First-principles data

Pt1 Ta1(110) surface (P4/nmm, No. 129), 9.4 Å film / HSE12s / calculated energy band gap 0.0 eV [expt.: bulk Pt1 Ta1 (phase not stated): band gap 0 eV (a metal, no gap)]
Cs1 Cu3 S1 Se1 (Cm, No. 8) / r2SCAN / calculated energy band gap 1.7 eV
Cd3 Se3 Sn1 Te1 (Fmm2, No. 42) / BEEF-vdW / calculated energy band gap 0.0 eV
MgPb2S3 (Immm) / HSE06 / calculated energy band gap 1.2 eV